[ωB97M-V/SMD//B3LYP-D4] TS2 (aqueous Si–N cleavage by HF2⁻, Si(CH3)(NH2)2-NHSiH3 cluster model of SiCN), 3 further explicit waters, etchant at 1 mol/L, associative path; at this point: 2 H transfers: Si-N Wiberg bond order (bond to the leaving group) = 0.56, intrinsic atomic orbital charge on the central Si = 1.71 e, intrinsic atomic orbital charge on the leaving N = -1.00 e
[ωB97M-V/SMD//B3LYP-D4] transition state 2 of the aqueous Si(OH)3-NHSiH3 + HCl reaction (Si-N cleavage, silicon nitride cluster model), 3 further explicit waters, etchant at 1 mol/L, its parts already together, associative path; at this point: Si-N breaks: Si-N Wiberg bond order (bond to the leaving group) = 0.18, intrinsic atomic orbital charge on the central Si = 1.75 e, intrinsic atomic orbital charge on the leaving N = -0.98 e
[ωB97M-V/SMD//B3LYP-D4] second intermediate minimum on the reaction profile for Si–N scission by HF2⁻ in the water-solvated silicon nitride model cluster Si(NHSiH3)2(OH)-NHSiH3, 3 further explicit waters, etchant at 1 mol/L, associative path; at this point: adduct: Si-N Wiberg bond order (bond to the leaving group) = 0.42, intrinsic atomic orbital charge on the central Si = 1.79 e, intrinsic atomic orbital charge on the leaving N = -0.94 e, Si-F Wiberg bond order (new bond) = 0.46
[ωB97M-V/SMD//B3LYP-D4] the second intermediate in the aqueous cleavage of the Si-N bond of Si(NH2)2(OH)-NHSiH3 (a cluster model of silicon nitride) by F⁻ with NH4⁺, 3 further explicit waters, etchant at 1 mol/L, its parts already together, associative path; at this point: adduct: Si-N Wiberg bond order (bond to the leaving group) = 0.75, intrinsic atomic orbital charge on the central Si = 1.80 e, intrinsic atomic orbital charge on the leaving N = -1.19 e, Si-F Wiberg bond order (new bond) = 0.48